DFT results

DFT-PBE run on Li4As2O7 (C2/m) finished: formation energy = -1.8 eV/atom
r2SCANh run on KCaSb (Pnma) finished: formation energy = -1.0 eV/atom
DFT-PBE run on Ho3ScO6 (R-3, No. 148) (remark: 4f levels left out) finished: computed band-gap energy = 4.4 eV
r2SCAN+rVV10 run on HgAu2S2 (C2/m, No. 12) finished: computed E_g^dir = 1.78 eV